DFT results

Calculations on HfFe2Pd9 (space group P-3m1, no. 164) with WC (remark: not the ground state; doubtful: it includes the strain energy of another functional's geometry) yield an E_mix (ref. FePd3 and HfPd3, both Pm-3m) of 15.49 meV per atom.